Computed values

Task: estimate the HSE06 + Boltzmann transport with a constant mean free path result for tetragonal IrIn$_{3}$ [P4$_{2}$/mnm] (r2SCAN structure) (remark: the same calculation in r2SCAN missed its lab check; the mean Hall coefficient's sign depends on the scattering that is assumed).
Answer: ordinary weak-field Hall coefficient at 295 K (negative if electron-like) (field along a) 15.0 ×10⁻¹⁰ m³/C, ordinary weak-field Hall coefficient at 295 K (negative if electron-like) (field along c) -20.4 ×10⁻¹⁰ m³/C and ordinary weak-field Hall coefficient at 295 K (negative if electron-like) (averaged over directions) 3.23 ×10⁻¹⁰ m³/C